Simulation summary

- clean Ru(0001) surface, surface Ru atom (bonded to 9 Ru, and to N of the adsorbate; 0.1 Å above the adsorbate-free surface's top heavy atom; one of 2 alike) beside intact adsorbed Ta(NMe2)5, adsorbed at an areal density of 0.99/nm²: PBEsol ΔSCF on r2SCAN+rVV10 geometries (remark: its lab check passed, but had no case like this; at best metastable, as a reacted form is lower) core-level Ru 3d5/2 binding energy (from the Fermi level, calibrated to one measured line) 279.82 eV, core-level Ru 3d5/2 binding-energy shift (relative to the substrate's own line) -0.17 eV